TASK run on AgAl6(001) surface (I4/mmm), d_slab = 13.7 Å finished: work function φ = 4.34 eV
HSE06 run on Pt8Ni(100) surface (I4/mmm), d_slab = 12.3 Å (remark: doubtful) finished: work function φ = 5.05 eV